| crystal | symmetry | system | method | remark | result |
|---|---|---|---|---|---|
| Al(NMe2)3 adsorbed on fluorinated α-Al2O3(0001), with 15.3 bridging F per nm² | - | coverage 0.73 per nm², intact | HSE06-D3//r2SCAN+rVV10 | not checked against measurements; counts from the monomer, though the vapour can be largely dimers | adsorption energy E_ads (negative = exothermic) -0.76 eV |
| aqueous conversion of [Cu(HS)(H2O)] (linear, singlet) to [Cu(HS)(H2O)2] (T-shaped, singlet) | - | balanced by liquid water; ligand, in any protonation state: sulfide | ωB97M-V/SMD//B3LYP-D4 with no outer waters | not checked against measurements | change in standard Gibbs free energy at 25 °C 6.1 kJ/mol |
| dissociative attachment process e + FeH(CO) → H + Fe(CO)⁻ in the gas phase | - | - | PBE0-D3(BJ)//ωB97X-D3(BJ) | not checked against measurements | thermochemical threshold Eth(0 K) 2.21 eV |
| reduced-density amorphous InGaZnO4 (ρ = 4.75 g cm⁻³) | - | O atom (bonded to 1 In, 1 Ga and 1 Zn at 1.84 to 2.12 Å), defect-free, quenched sample 4 | r2SCAN with semicore states | such values missed their lab check; a learned potential made the glass | electric quadrupole coupling constant C_Q of the O-17 nucleus 4.38 MHz |
| wurtzite AlN co-doped with Ca on 4.17% of cation sites and O on 4.17% of anion sites | - | stress-free, one quasi-random Al46Ca2N46O2 cell | DFT (PBEsol) | the same calculation in r2SCAN+rVV10 missed its lab check | in-plane optical dielectric constant (perpendicular to c) 4.56; electronic dielectric constant along [0001] 4.78 |
| amorphous gallium-zinc oxide (5:1 Ga:Zn) | - | Zn atom (bonded to 4 O at 1.88 to 2.01 Å), defect-free, quenched sample 1 | HSE06 on r2SCAN geometries | such values missed their lab check; a learned potential made the glass; the sign means little, as η is near 1 | ⁶⁷Zn quadrupolar coupling constant C_Q -30.5 MHz |
| (3 NH2 + NH3)/GaN(0001) with one adsorbate atop every surface Ga | - | band of the symmetric N-H stretch of weakly hydrogen-bonded NH2 bonded to Ga (6 modes per cell), 1.0 nm² cell | r2SCAN+rVV10 | the slab has an unscreened polarization field; rough for a hydrogen-bonded group | anharmonic frequency (Morse estimate) 3279 cm^-1 |
| shorted metal-ferroelectric-metal structure of Pca2_1 Hf0.5Zr0.5O2(111) with Ru(0001) as top and bottom electrodes | - | 6 cation planes thick, ordered alloy, hcp Ru strained to fit the film, abrupt single-domain model, polarization counted from cubic fluorite, polarized from bottom to top, with one O vacancy just above cation plane 4 from the bottom (by its place in the cubic fluorite), on a site that is threefold in the bulk, one per 45 Å², neutral cell, planes counted from the interface that the polarization points away from | r2SCAN+rVV10 | not checked against measurements | cation–anion polar displacement along the film normal in cation plane 1 0.12 angstrom; cation–anion polar displacement along the film normal in cation plane 2 0.15 angstrom; cation–anion polar displacement along the film normal in cation plane 3 0.15 angstrom; cation–anion polar displacement along the film normal in cation plane 4 0.16 angstrom; cation–anion polar displacement along the film normal in cation plane 5 0.25 angstrom; cation–anion polar displacement along the film normal in cation plane 6 0.31 angstrom |
| cyclo[C(CH2CH3)(SiCl2)CHCHCHCH](ads) on CoSi2(111), Si-terminated | - | - | rev-vdW-DF2 | - | d(Si_ads–Co_surf), shortest 2.33 angstrom; shortest silicon-silicon bond from adsorbate to surface 2.69 angstrom; d(C_ads–Si_surf), shortest 1.99 angstrom; d(C_ads–Co_surf), shortest 2.25 angstrom; longest C–C bond in the adsorbed species 1.60 angstrom; C–Si bond distance in the adsorbate 1.90 angstrom |
| dried amorphous SiO2, with strained, exposed Si and 1.4 free OH per nm² | - | reaction GeCl4 → GeCl3* + Cl*, 1.45 nm² cell | HSE06-D3(BJ)//r2SCAN+rVV10 | not checked against measurements; one patch of a glass that a learned potential made; the slab has a lower form | reaction energy from the separated reactants to the adsorbed products -1.06 eV |
| 180° domain wall parallel to (21-30) in InN (wurtzite, P6_3mc) | - | an IDB* with a kink every 2½ cells, whose step moves those kinks | DFT (PBEsol) | not checked against measurements; one structure has almost no gap | domain wall formation energy per unit area 233.5 mJ/m²; domain-wall migration barrier per unit area 133.1 mJ/m² |
| the Si adatom on Si-terminated CuAl2-type Ta2Si(211) | - | ideal cut | PBEsol + transition-state theory with r2SCAN vibrations | the same calculation in r2SCAN missed its lab check on pure metals' adatoms; another, rearranged cut of this plane is lower; this ideal face wouldn't be stable in equilibrium | log10 of the defect diffusivity perpendicular to [-111] in cm²/s at 300 °C -17.5 |
| Si-I | - | tin substitutional neighboring a selenium substitutional (Sn_{Si}–Se_{Si}), charge 0, atom: Se with 3 Si at 2.53 Å and 1 Sn at 2.70 Å, part of the defect | HSE06 ΔSCF on r2SCAN geometries | such values missed their lab check, which had only other elements; one k-point can split like atoms by about 0.3 eV; less sure, as charge may have moved towards the hole | Se 3d XPS chemical shift vs. Se on the Si site (q = 0) -0.14 eV |
| AlAs | F-43m | inclusion of four hexagonally stacked layers on (111), both faces together | PBEsol on r2SCAN geometries | - | change in electron potential energy across the fault in the direction of the cation face 0.097 eV |
| bond scission of adsorbed CFO that gives CF* and O* on iridium (211) | - | - | harmonic transition-state theory on r2SCAN+rVV10//rev-vdW-DF2 | the same calculation in rev-vdW-DF2 missed its lab check on barriers | log10 of the forward rate coefficient in s⁻¹ at 200 °C -3.6; log10 of the forward rate coefficient in s⁻¹ at 300 °C -0.8; log10 of the forward rate coefficient in s⁻¹ at 400 °C 1.1; log10 of the reverse rate coefficient in s⁻¹ per surface site at 300 °C, for unit coverages of the reacting species -1.5 |
| B substituting for Si at the metastable form of the coincidence interface of C54 TiSi2(001) with N-terminated wurtzite AlN(000-1) | - | one solute atom per 0.79 nm², matched at 4:9 surface cells, rotated by 0.1°, AlN strained by 2.5% and 1.9%, with a the shortest axis and c the longest | RPBE | the same calculation in r2SCAN missed its lab check; an idealized interface, with no sites tried inside the AlN; the clean interface may be only metastable; the conductor would break within itself first; includes a transfer of charge that parted faces wouldn't have | ΔW_sep per solute atom (Rice-Wang), solute on the AlN fracture surface, negative for embrittlement -2.82 eV |